DFT results

- akimotoite (MgSiO3) (R-3): LDA electron effective mass 0.41 m_e
- SnSiGe2O8 (#2), (001)-plane biaxial strain: +1%: PBE electron effective mass 0.23 m_e
- CsKPb2Br6 (#123): PBE+D3 electron effective mass 0.19 m_e
- TiGeSi2N4O2 (#1), uniaxially strained by +2% along [010]: PBE (remark: doubtful) electron effective mass 1.53 m_e
- Na3HF2 (C2/m), -1.6% uniaxial strain along [100]: PBE electron effective mass 1.02 m_e
- NaBiTiSnO6 (#146), uniaxially strained by -1% along [11-20]: PBEsol electron effective mass 0.74 m_e
- yttrium orthoniobate (#115), under 20 GPa pressure: vdW-DF (remark: doubtful) electron effective mass 0.61 m_e
- SnSi7C8 (#160): r2SCAN electron effective mass 0.44 m_e